Formula; System; Functional; Remark; Transition level above valence band of amorphous InGa3Zn2O8 (-1/-2) [eV]
Zn-on-Hf substitutional defect near the amorphous HfO2/amorphous InGa3Zn2O8 heterointerface; 1.7 Å from interface 1 in a-HfO2, coordinated by 6 O; TASK; "one site in one model; a metastable level in HSE06; not converged with the cell's size; the same calculation in HSE06 missed its lab check"; 0.76